According to DFT (PBEsol), Cd5SSe4 in Immm has an enthalpy of formation of -0.48 eV/atom.

According to rev-vdW-DF2, orthorhombic cobalt ditelluride in Pnnm has an enthalpy of formation of -0.20 eV/atom. Experimentally, it has a formation enthalpy of -19.5 kcal/mol (measured at 603-723 K, corrected to 298 K with estimated heat capacity change, emf cell).